Computed values

| formula | symmetry | case | theory | remark | result |
|---|---|---|---|---|---|
| ordered Hf0.5Zr0.5O2 | Pc, monoclinic | complex of scandium on the hafnium site and tungsten on the hafnium site (Sc_{Hf}–W_{Hf}), an ordered alloy, in its lowest form at each charge | DD-r²SCAN | the supercell may bias an open shell's anisotropy; not checked against measurements | lowest principal value of the elastic dipole (positive if it expands the crystal) (charge -1, Fermi level at the valence band top) -4.8 eV; middle principal value of the elastic dipole (positive if it expands the crystal) (charge -1, Fermi level at the valence band top) -1.0 eV; highest principal value of the elastic dipole (positive if it expands the crystal) (charge -1, Fermi level at the valence band top) -0.1 eV |
| amorphous In-Ga-Zn oxide (In:Ga:Zn = 3:2:1) | - | Ga atom (bonded to 5 O; 3.97 Å from the defect) at interstitial H (charge +1; as a hydroxyl; nearest metals Ga at 2.4 Å, In at 2.5 Å, In at 2.8 Å, In at 2.9 Å and In at 3.0 Å) | r²SCAN | not checked against measurements; a learned potential made the glass; without the cell's charged background, about 0.2 eV higher per unit of positive charge; with the core hole its sign may differ | initial-state Ga 1s binding-energy shift (relative to its element's mean in the defect-free film) 0.04 eV; initial-state Ga 1s binding-energy shift (relative to the same atom without the defect) 0.06 eV |
| (110) face of GaP, otherwise bare | - | reaction AsH3(g) + CH3* → AsH2* + CH4(g) (exchange with a surface group; the molecule's H atom bonds to the surface group's C atom, and the rest of the molecule stays on the surface) at a surface Ga atom, a neighbouring P bears H, 1.25 nm² cell | r²SCAN+rVV10 | - | H-C distance at the transition state (a bond that the reaction forms) 1.44 Å; As-H distance at the transition state (a bond that the reaction breaks) 1.81 Å; Ga-C distance at the transition state (a bond that the reaction breaks) 2.15 Å; lower bound on the transition state's imaginary frequency 1127 cm-1 |
| baddeleyite-type hafnium dioxide | - | complex of barium on the hafnium site and tungsten on the hafnium site (Ba_{Hf}–W_{Hf}), charge +1, spin 1/2, about C1 symmetry, nucleus: O with 3 Hf at 2.01 to 2.88 Å, 1 O at 2.03 Å and 1 Ba at 2.45 Å, 2.03 Å from the atom with the most spin | DD-PBE0 on HSE06 geometries | a lower, rearranged state exists | isotropic ¹⁷O hyperfine coupling a -63.6 MHz; axial ¹⁷O hyperfine coupling b (A∥ = a + 2b) -70.0 MHz; quadrupole coupling eQVzz/h of ¹⁷O -5.81 MHz; net spin on the atom (in its Voronoi cell) 0.412 electrons |
| zinc-blende gallium(III) arsenide | F-43m, cubic | complex of gallium on the arsenic site and oxygen on the arsenic site (Ga_{As}–O_{As}), charge +1 | r²SCAN | the ground state's spin is unsure | Bader charge of Ga (one atom 3.5 Å from the defect's centre) 0.45 e; Bader charge of Ga (one atom 3.6 Å from the defect's centre) 0.64 e; Bader charge of Ga (one atom 3.8 Å from the defect's centre) 0.92 e; Bader charge of As (one atom 4.2 Å from the defect's centre) -0.67 e; Bader charge of Ga (one atom 4.3 Å from the defect's centre) 0.50 e; Bader charge of As (one atom 4.6 Å from the defect's centre) -0.66 e |
| Ni at the Σ9 (111)/(-1-15)[1-10] asymmetric tilt grain boundary in fcc Cu | - | substituting for Cu, 1.0 solute atoms per nm² | r²SCAN + Landauer transport | this method missed its lab check on pure metals' clean boundaries; a lower structure may exist; the solute hardly binds there; the solute's site lies off the boundary plane; may not be converged | specific resistance added to the clean boundary's 0.007 fΩ m²; specific resistance 0.150 fΩ m²; mean electron reflection probability (incident from the (111) grain) 13.9 %; mean electron reflection probability (incident from the (-1-15) grain) 14.9 %; Landauer conductance per area 0.9611 ×10¹⁵ S/m² |
| amorphous ternary oxide containing gallium and zinc in a mole ratio of 2 to 1 | - | O atom (bonded to 3 Ga; 3.46 Å from the defect) at an O vacancy (charge 0; the missing O was bonded to 2 Ga and 1 Zn; nearest metals Zn at 1.3 Å, Ga at 1.6 Å, Ga at 2.8 Å, Ga at 3.2 Å and Ga at 3.5 Å) | r²SCAN | not checked against measurements; a learned potential made the glass; includes a lasting rearrangement of the glass; with the core hole its sign may differ | initial-state O 1s binding-energy shift (relative to its element's mean in the defect-free film) 0.59 eV; initial-state O 1s binding-energy shift (relative to the same atom without the defect) -0.23 eV |
| Rh(111) (clean surface) | - | ordered monolayer of the sulfonic acid C6H6O3S (R-SO3H → RSO3* + ½ H2, R = phenyl), 4.02 molecules per nm², 2 per cell | rev-vdW-DF2 | this kind of calculation missed its lab check; such tilts were far too large | mean tilt of the tails from the surface normal 1 degrees |
| decomposition of Si2H6* to SiH3SiH2* + H* over silicon-terminated TaSi2(10-12) with preadsorbed bromine (7.9 atoms/nm²) | - | 1.53 nm² cell | rev-vdW-DF2 | the layer has a lower arrangement that the search missed; the saddle has no imaginary mode on a rigid slab; the surface itself rearranges; the layer rearranges into a higher form than its reference, and a lower one may exist; may include a further rebuilding of the surface; DFT didn't follow the whole path | Si-H distance in the transition state (breaking bond) 1.59 Å; net Bader charge on the adsorbate in the transition state -0.05 e; zero-point correction to the forward barrier -0.01 eV |
| the reaction CHNH2* → CHNH* + H* on Al-terminated D023-ZrAl3(110) | - | - | harmonic transition-state theory on RPBE//rev-vdW-DF2 | - | log10 of the forward rate constant in s⁻¹ (200 °C) 2.8; log10 of the forward rate constant in s⁻¹ (300 °C) 4.6; log10 of the forward rate constant in s⁻¹ (400 °C) 5.8; log10 of the backward rate constant in s⁻¹ (300 °C, per site at unit coverages) -0.2 |
| H-terminated InN(0001) apart from the reaction site | - | reaction Ga(C2H5)3(g) + NH2* → NH(Ga(C2H5)2)* + C2H6(g) (exchange with a surface group; the two bonds swap partners) at a surface In atom, H on three top atoms in four, a neighbouring In bears H, 1.30 nm² cell | rev-vdW-DF2//r²SCAN+rVV10 | not checked against measurements; the surface rearranged as it relaxed | reaction energy (from the separated reactants to the separated products) -0.86 eV; reaction energy (from the separated reactants to the adsorbed products, before desorption) -1.24 eV; desorption energy of the gaseous product 0.38 eV |
| diamond-cubic germanium | - | complex of a vacancy and an oxygen interstitial (V_{Ge}–O_{i}), net spin 0 μB at charge 0 and 1 μB at charge -1 | HSE | from an extrapolated curve; such barriers missed their lab check, and real ones can be far lower | classical capture barrier from the configuration-coordinate curves (electron capture at charge 0) 0.31 eV; classical capture barrier from the configuration-coordinate curves (hole capture at charge -1) 0.12 eV |
| complexation equilibrium [Ba(H2O)9]²⁺ + C6H4O2²⁻ ⇌ [Ba(C6H4O2)(H2O)6] + 3 H2O in water | - | ligand, in any protonation state: catecholate | ωB97M-V/SMD//B3LYP-D4 with 12 explicit outer waters | this method missed its lab check; the method's mean absolute error on like measurements is 2.5 log units | log10 of the binding constant at 25 °C 4.7; standard Gibbs energy of reaction at 25 °C -26.6 kJ/mol |
| interstitial C near the SiO2/4H-SiC interfaces on both polar faces (model 3) | - | 5.0 Å into the amorphous SiO2 from interface 2, the C face, (000-1), of 4H-SiC against SiO2, bonded to 1 O + 1 Si at charge +2, bonded to 1 O + 2 Si at charge -2 | HISS | one site in one model; a metastable level in HSE06; includes a wider rearrangement of the stack; not converged with the cell's size; the same calculation in HSE06 missed its lab check | transition level above valence band of 4H-SiC (+2/+1) 0.64 eV |
| Mo(CH2CHCH2)4* dissociation into Mo(CH2CHCH2)3* and CH2CHCH2* on H-precovered Mo(110) (11.4 H/nm²) | - | 1.75 nm² cell | rev-vdW-DF2 | this method missed its lab check on clean surfaces' barriers; any barrier to entering the layer is left out | energy of the transition state relative to the gas-phase reactant -0.42 eV |
| Si(111):H (one H per top Si atom) after exchange of 5.2 H per nm² for Cl | - | one impact of a neutral 25 eV Ar atom, incident along the normal, aimed at a point 0.1 Å from the highest Si atom, on a line that passes 0.10 Å from H 1.5 Å above the top and 0.10 Å from Si at the top, slab at 0 K, at the moment of the greatest force on the projectile | RPBE on r²SCAN geometries | not checked against measurements; one trajectory, not a mean | potential energy (relative to the slab at rest and the projectile far away) 7.66 eV |
| gas-phase abstraction Mo(PhEt)2 + CH3 → Mo(cyclo[C(CH2CH2)CHCHCHCHCH])(PhEt) + CH4 | - | PhEt: ethylbenzene | r²SCAN-D4//ωB97X-D3(BJ) | the same calculation in ωB97M-V missed its lab check on transition metals' reaction enthalpies | reaction enthalpy at 298 K -16.9 kJ/mol |
| ditantalum carbide (Ta2C) | P-3m1, trigonal | vacancy-mediated migration of cadmium, on Ta's site, paired with a vacancy of Ta | optB86b-vdW on r²SCAN geometries | the same calculation in r2SCAN missed its lab check | activation energy of diffusion at a fixed vacancy concentration 2.70 eV |
| NbSi2 | P6222 | H trapped at a vacancy of Nb, H next to 2 Si and 1 Nb, including the vacancy's formation, H taken from H2 gas, removed Nb referred to the pure element | r²SCAN | not checked against measurements | solution energy (without zero-point energy) 4.26 eV; solution energy (with zero-point energy) 4.30 eV |
| antipolar HfO2 (Pbca) with Y at 12.5% of cation sites and 3.12% of O sites left vacant for charge compensation, dopants filling neighbouring cation planes sequentially, planes normal to b of the polar phase | - | stress-free, Hf28Y4O62 cell | r²SCAN+rVV10 | - | effective coordination number of Y 6.4; mean bond length of Y 2.262 Å; effective coordination number of Hf 6.6; mean bond length of Hf 2.129 Å; effective coordination number of O 3.4; mean bond length of O 2.138 Å |
| the gas-phase protolysis Al(CH3)2Cl + PH3 → Al(CH3)2(PH2) + HCl | - | - | PBE0-D3(BJ)//ωB97X-D3(BJ) | the same calculation in ωB97M-V missed its lab check on activation energies; the saddle lies below the separated products | activation enthalpy at 298 K (from separated reactants, singlet path) 83.5 kJ/mol |
| TaN(100) (cubic, clean, distorted) | - | Hf atom (bonded to 4 I, and to N of the surface) of intact adsorbed HfI4, coverage 0.65 per nm² | PBEsol ΔSCF on r²SCAN+rVV10 geometries | its lab check passed, but had no case like this; the thin slab distorts; the surface is metastable, as it has a lower form; the slab is probably too thin, so it may be 0.4 eV off; its calibration, in a metal, may not carry over; less sure for a transition metal in a compound | core-level Hf 4f7/2 binding energy (from the Fermi level, calibrated to one measured line) 15.26 eV |
| beta-carborundum | - | magnesium on the silicon site (Mg_{Si}), 3C polytype, charge +1, spin 3/2, about Td symmetry, nucleus: Si with 4 C at 1.88 to 1.89 Å, 3.58 Å from the atom with the most spin, mean of 6 alike | r²SCAN on HSE06 geometries | - | net spin on the atom (in its Voronoi cell) 0.000 electrons |
| (CH3)3CNH2 adsorbed on Ru(0001) precovered with 1.3 dmbd per nm² | - | 1.59 nm² cell, dmbd: 2,3-dimethylbutadiene | r²SCAN+rVV10//rev-vdW-DF2 | the same calculation in rev-vdW-DF2 missed its lab check on clean surfaces; the clean surface's cell may differ in width | change in adsorption energy from the clean surface (positive if weaker) 0.26 eV |
| monoclinic As2Se3 | P21/c | interstitial Li | DD-RSH-CAM | the carriers may be the host's own; a lower state may be missing; a further charge may be stable; this method missed its lab check | only stable charge 1 e |
| OH-terminated SiO2(101) (α-cristobalite, single silanols, 4.9 OH nm⁻²) | - | etch step (*NH)2(*O)SiF + H(g) → (*NH)2SiHF + *O• (H• breaking the Si-O back bond, from the Si side; NH in place of two of the site's O neighbours), 1.63 nm² cell | transition-state theory on HSE06-D3(BJ)//r²SCAN+rVV10 with a ωB97M-V cluster correction | r2SCAN+rVV10 missed its lab check on barriers; a lower path may exist; semilocal DFT tends to lower or remove radicals' barriers; the saddle may be that of another motion | log10 of the rate of crossing the barrier in s⁻¹ (from the gas at 1 Torr, per free site, 25 °C) -34.8; log10 of the rate of crossing the barrier in s⁻¹ (from the gas at 1 Torr, per free site, 250 °C) -17.7; log10 of the rate of crossing the barrier in s⁻¹ (from the gas at 1 Torr, per free site, 600 °C) -8.7 |
| interstitial Y in amorphous Ta50C25N25 | - | relaxed from the largest voids, mean over sites | r²SCAN | this method missed its lab check; a learned potential made the glass; single hops understate the barrier to diffusion | barrier of the easiest single hop 2.60 eV; solution energy at the easiest hop's saddle (against bulk Y) 2.53 eV |
| amorphous In-Zn oxide (In:Zn = 2:1) | - | O atom (neighbours Zn at 1.91 Å (which has 5 O), Zn at 1.96 Å (4 O), In at 2.12 Å (5 O); 2.52 Å from the defect) at interstitial H (charge -1; as H on metal; nearest metals Zn at 1.8 Å, In at 1.9 Å, Zn at 2.3 Å, Zn at 2.9 Å and In at 3.5 Å) | r²SCAN | such values missed their lab check; a learned potential made the glass; usually not the lowest form at this charge | quadrupole coupling C_Q of ¹⁷O 2.65 MHz; field-gradient asymmetry η 0.49 |
| TS of the ligand exchange SnHCl3(g) + SiH4(g) → SnH2Cl2(g) + SiH3Cl(g) | - | singlet path | ωB97X-D3(BJ) | - | Si-Cl distance (forming bond) 2.44 Å; Si-Cl Mayer bond order (forming bond) 0.56 |
| Fe_Zr in free-standing monolayer 1T-ZrSe2 | - | - | HSE | such sites, shapes and spins missed their lab check | net spin moment (charge -1) 5 μB; distance from the Fe atom to its nearest neighbour, Se (charge -1) 2.63 Å; Bader charge of the Fe atom (charge -1) 1.24 e; net spin moment (charge -2) 4 μB; distance from the Fe atom to its nearest neighbour, Se (charge -2) 2.67 Å; Bader charge of the Fe atom (charge -2) 1.07 e |
| W2C | P-31m | Sc migration by the vacancy mechanism, on W's site, paired with a vacancy of W, rich limits set by the pure elements or spontaneous vacancies, ignoring other compounds | PBEsol on r²SCAN geometries | the same calculation in r2SCAN missed its lab check; diffusion in real samples may be far faster | activation energy of diffusion with equilibrium vacancies (W-rich) 5.08 eV; activation energy of diffusion with equilibrium vacancies (C-rich) 4.97 eV |
| hydroxylated β-Ga2O3(010), with 5.8 terminal OH and 5.8 bridging OH per nm² | - | Mo atom (in F6Mo; bonded to 6 F, and to O of the surface) of reacted MoF6 (split into F5MoO (with O from the slab, on Ga) and F (on Ga)), coverage 0.73 per nm² | r²SCAN on r²SCAN+rVV10 geometries | other products may be lower | Bader charge of Mo (ground state) 3.04 e |